Formula & Space group & System & Functional & Result \\
\hline
reidite (ZrSiO4) & I41/a & Ce on Zr's site & r2SCAN with HSE06 band edges & charge-state transition level (0/−) referenced to the VBM 3.71 eV; charge-state transition level (0/−) under the CBM 2.26 eV \\
tetragonal O$_{7}$Si$_{2}$Sr$_{2}$Zn & P$\bar{4}$2$_{1}$m & F incorporated on the O sublattice (FO), site 4e at 0.36 0.86 0.74 & DFT-HSE06 & charge-state transition level (+/−) referenced to the VBM 4.99 eV; charge-state transition level (+/−) under the CBM 0.82 eV \\